r2SCAN with independent particles and HSE06's gap gives the scandium aluminum nitride ScAl3N4 (I-42m) an Abbe number Vd of 28.2, a difference in optical absorption threshold between polarizations of 0.26 eV, a high-frequency dielectric constant ε∞ in the independent-particle approximation of 4.67, a theoretical maximum solar cell efficiency for a film 500 nm thick of 0.0 % and an optical absorption coefficient α at 589 nm of 0.00 per μm.